ScCu2Si2 (I4/mmm)
functional: DFT-r2SCAN
calculated band gap: 0.00 eV

beryllium telluride (F-43m)
functional: TASK
calculated band gap: 3.03 eV
observed: band gap 2.8 eV (zinc blende, 300 K, indirect, optical reflection)

ordered AlP0.5Sb0.5 (P-4m2), -2% uniaxial strain along [100]
functional: PBEsol0
calculated band gap: 1.65 eV

zincblende aluminium phosphide (F-43m)
functional: HSE06@PBE
calculated band gap: 2.31 eV
observed: band gap 2.45 eV (300 K)